Task: estimate the DD-PBE0 on HSE06 geometries result for Ca on Ga's site next to Fe on Ga's site in wurtzite GaN [P63mc] (charge 0, spin 2, about Cs symmetry, nucleus: Ga with 4 N at 1.94 to 1.97 Å, 3.16 Å from the atom with the most spin, mean of 2 alike) (remark: the isotropic part lacks core polarization).
Answer: isotropic ⁶⁹Ga hyperfine coupling a 10.3 MHz and axial ⁶⁹Ga hyperfine coupling b (A∥ = a + 2b) 1.22 MHz

Task: estimate the HSE result for Se on O's site in beta-Ga2O3 [C2/m] (charge +1, spin 1/2, on the O site with 3 Ga at a mean 1.91 Å, about C1 symmetry, nucleus: Ga with 5 O at 1.91 to 2.07 Å and 1 Se at 2.51 Å, 2.51 Å from the atom with the most spin) (remark: this charge is never the stable one; the isotropic part lacks core polarization).
Answer: isotropic ⁶⁹Ga hyperfine coupling a 31.8 MHz and axial ⁶⁹Ga hyperfine coupling b (A∥ = a + 2b) 11.6 MHz